R-3m TlBiS2(0001) on R-3m Sb2Te3(0001) | r²SCAN+rVV10 with HSE06 band edges | valence-band offset (film minus the substrate): 0.197 eV | conduction-band offset (film minus the substrate): 0.382 eV
orthorhombic HfSi2(010) on top of orthorhombic AlGaN2(010) [wurtzite (10-10)] | r²SCAN+rVV10 (remark: this method failed a lab check: work of separation) | work per unit area to separate the interface into two free surfaces: 2.58 J m-2
hexagonal Ru2B3(10-11) on top of cubic Cu(100) | r²SCAN+rVV10 | work per unit area to separate the interface into two free surfaces: 3.78 J m-2 | shortest interatomic distance across the interface: 2.02 Å | contact potential difference (CPD): 0.610 eV
bilayer with SnS on top of SnSe2 | r²SCAN+rVV10 with HSE06 band edges (remark: unreliable, as it has next to no gap) | conduction-band offset (top layer minus the bottom layer): 1.51 eV